Calculated properties

Mg16Al12F (Cm) by DFT (r2SCAN) => plasma frequency 3.54 eV, rms electron group velocity at E_F 5.51 ×10⁵ m/s, electrical resistivity times electron MFP 23.5 ×10⁻¹⁶ Ω m², minimum unscreened plasma frequency 3.40 eV, largest intraband plasma frequency 3.62 eV, ρ × λ (best axis) 22.6 ×10⁻¹⁶ Ω m²